Simulation summary

## C4Cl3CoO4Si in R3
r2SCAN+D3(BJ) results
elastic constant C33: 24.26 GPa
elastic constant C44: 4.58 GPa
Poisson's ratio (Hill): 0.317